Simulation summary

r²SCAN gives Hf3Ru2Zn (P4/mmm, #123) a real part ε1 of the complex permittivity for 633 nm light of 1.3 and an absorptive part ε2 of the complex permittivity for 633 nm light of 26. r²SCAN gives BaIr2Sn2 (P4/nmm, #129) a real part ε1 of the complex permittivity for 633 nm light of -0.63 and an absorptive part ε2 of the complex permittivity for 633 nm light of 15. r²SCAN gives Nb4CN (C2/m, #12) a real part ε1 of the complex permittivity for 633 nm light of 4.1 and an absorptive part ε2 of the complex permittivity for 633 nm light of 22. r²SCAN gives ScZr2Ru2 (Cmcm, #63) a real part ε1 of the complex permittivity for 633 nm light of 2.5 and an absorptive part ε2 of the complex permittivity for 633 nm light of 23. r²SCAN gives Pd2AgAu3 (Fddd, #70) a real part ε1 of the complex permittivity for 633 nm light of -6.3 and an absorptive part ε2 of the complex permittivity for 633 nm light of 15. r2SCAN+rVV10 gives molybdenum ditelluride (C2/m, #12) a real part ε1 of the complex permittivity for 633 nm light of 16 and an absorptive part ε2 of the complex permittivity for 633 nm light of 9.6. r²SCAN gives La3Rh4Zn7 (C2/m, #12) a real part ε1 of the complex permittivity for 633 nm light of -2.8 and an absorptive part ε2 of the complex permittivity for 633 nm light of 20. r²SCAN predicts that Mg2RhGe2 (C2/m, #12) has a real part ε1 of the complex permittivity for 633 nm light of -0.42 and an absorptive part ε2 of the complex permittivity for 633 nm light of 15. r²SCAN gives CrRh2Au (P4/mmm, #123) a real part ε1 of the complex permittivity for 633 nm light of -17 and an absorptive part ε2 of the complex permittivity for 633 nm light of 34. r²SCAN predicts that ScNi3 (Pm-3m, #221) has a real part ε1 of the complex permittivity for 633 nm light of 0.98 and an absorptive part ε2 of the complex permittivity for 633 nm light of 38. r²SCAN predicts that MgPd4Au (Cmmm, #65) has a real part ε1 of the complex permittivity for 633 nm light of -8.2 and an absorptive part ε2 of the complex permittivity for 633 nm light of 17. r²SCAN gives LaY4 (I4/m) a real part ε1 of the complex permittivity for 633 nm light of -5.4 and an absorptive part ε2 of the complex permittivity for 633 nm light of 17. r²SCAN predicts that La2PtGa7 (P4mm, #99) has a real part ε1 of the complex permittivity for 633 nm light of -2.2 and an absorptive part ε2 of the complex permittivity for 633 nm light of 27. r2SCAN+rVV10 predicts that Nb2WS6 (C2/m) has a real part ε1 of the complex permittivity for 633 nm light of 7.9 and an absorptive part ε2 of the complex permittivity for 633 nm light of 15. r²SCAN predicts that ScTa2NbC4 (P2/m, #10) has a real part ε1 of the complex permittivity for 633 nm light of 2.9 and an absorptive part ε2 of the complex permittivity for 633 nm light of 7.2. r²SCAN gives SrMgPdZn2 (Imm2, #44) a real part ε1 of the complex permittivity for 633 nm light of -16 and an absorptive part ε2 of the complex permittivity for 633 nm light of 10. r²SCAN predicts that Zr5BSb3 (P63/mcm, #193) has a real part ε1 of the complex permittivity for 633 nm light of 1.8 and an absorptive part ε2 of the complex permittivity for 633 nm light of 21. r²SCAN predicts that ordered Mg0.75Zn0.25 (Cmcm, #63) has a real part ε1 of the complex permittivity for 633 nm light of -36 and an absorptive part ε2 of the complex permittivity for 633 nm light of 20. r²SCAN gives Hf2MoZn (P4/mmm, #123) a real part ε1 of the complex permittivity for 633 nm light of 5.9 and an absorptive part ε2 of the complex permittivity for 633 nm light of 15. r²SCAN gives Ca2NiRuSi2 (P-4m2, #115) a real part ε1 of the complex permittivity for 633 nm light of -3.3 and an absorptive part ε2 of the complex permittivity for 633 nm light of 14. r²SCAN gives La3Ag9Au2 (Immm) a real part ε1 of the complex permittivity for 633 nm light of -8.8 and an absorptive part ε2 of the complex permittivity for 633 nm light of 13. r²SCAN predicts that CaYPdPt (Amm2) has a real part ε1 of the complex permittivity for 633 nm light of -1.3 and an absorptive part ε2 of the complex permittivity for 633 nm light of 14. r²SCAN predicts that Fe5Co3 (R-3m, #166) has a real part ε1 of the complex permittivity for 633 nm light of -0.71 and an absorptive part ε2 of the complex permittivity for 633 nm light of 21. r²SCAN gives Ba2ZnIn4Ga3 (P-4m2, #115) a real part ε1 of the complex permittivity for 633 nm light of -0.84 and an absorptive part ε2 of the complex permittivity for 633 nm light of 26. r²SCAN gives SrMgSn (Pnma, #62) a real part ε1 of the complex permittivity for 633 nm light of 17 and an absorptive part ε2 of the complex permittivity for 633 nm light of 26. r²SCAN predicts that ScZr6Co2 (Immm, #71) has a real part ε1 of the complex permittivity for 633 nm light of -1.9 and an absorptive part ε2 of the complex permittivity for 633 nm light of 22. r²SCAN gives Zr2RhGa2 (C2/m, #12) a real part ε1 of the complex permittivity for 633 nm light of -1.1 and an absorptive part ε2 of the complex permittivity for 633 nm light of 16. r²SCAN predicts that TaNb4C4 (I4/m, #87) has a real part ε1 of the complex permittivity for 633 nm light of 0.74 and an absorptive part ε2 of the complex permittivity for 633 nm light of 26. r²SCAN predicts that YPt6Cu6 (Immm, #71) has a real part ε1 of the complex permittivity for 633 nm light of -6.7 and an absorptive part ε2 of the complex permittivity for 633 nm light of 23. r²SCAN gives strontium monosilicide (Cmcm, #63) a real part ε1 of the complex permittivity for 633 nm light of 10 and an absorptive part ε2 of the complex permittivity for 633 nm light of 8.2. r²SCAN predicts that CaNi5Sn3 (Cmcm, #63) has a real part ε1 of the complex permittivity for 633 nm light of -3.9 and an absorptive part ε2 of the complex permittivity for 633 nm light of 15. r²SCAN gives NbSiAs (P4/nmm, #129) a real part ε1 of the complex permittivity for 633 nm light of 19 and an absorptive part ε2 of the complex permittivity for 633 nm light of 17.